Compound  Space group  Theory  Lowest optical-branch frequency at the BZ center (negative for an imaginary mode) [1/cm]
Fe2PtNi  R-3m  EAM (force field)  55.72
MgHfNiZn  F-43m  PET-OMat-S (machine-learned potential)  115.7
ordered Cd0.6Hg0.4Se0.4Te0.6  Cm, no. 8  PET-MAD-S 1.6 (machine-learned potential)  15.99
PbBaF6  R-3, no. 148  PET-MAD-S 1.6 (machine-learned potential)  92.36
Ga2Rh3Mn  P-3m1, no. 164  SevenNet-0 (machine-learned potential)  96.39
Y2AgSe  Cmcm  PBEsol  43.77
CuFeHf2  Fm-3m, no. 225  PBEsol  129.1
Ge2SbTe4  C2/m, no. 12  PBEsol  42.18
Ti3AuAl2  Cmmm  EAM (force field)  97.87
NbTiSe  P4/nmm, no. 129  rVV10  59.38
Ni2PdPt  R3m, no. 160  EAM (force field)  55.07
CsHgFCl2  P21/m  SevenNet-l3i5 (machine-learned potential)  18.62